DFT results

fcc Rh(100) surface with one S adatom per surface cell, surface unit cell of area 116 Å² / DFT (r2SCAN) / mean Rh-S bond length between added atoms and the substrate: 2.32 Å